First-principles data

A (010)-oriented surface of BiTlCl4 (Cmmm, orthorhombic) (20.2 Å thick) was studied in LDA (remark: doubtful: it includes the strain energy of another functional's geometry), where its surface energy equals 0.10 J m-2.